hexagonal BN, Al_B–Al_B, at the measured lattice, charge +1, spin 1/2, about C2 symmetry, nucleus: B with 3 N at 1.41 to 1.43 Å, 1.41 Å from the atom with the most spin / PBEsol on HSE06 geometries / isotropic ¹¹B hyperfine coupling a: -15.2 MHz / axial ¹¹B hyperfine coupling b (A∥ = a + 2b): 2.49 MHz / quadrupole coupling eQVzz/h of ¹¹B: 3.62 MHz / net spin on the atom (in its Voronoi cell): 0.004 electrons